Task: estimate the r2SCAN+rVV10 result for a Se2 Te1(111) slab in C2/m, no. 12 (Se2 Te1 termination above Se2 Te1).
Answer: surface relaxation Δz of the outer Te atoms (relative to the slab center, outward positive) 0.00 Å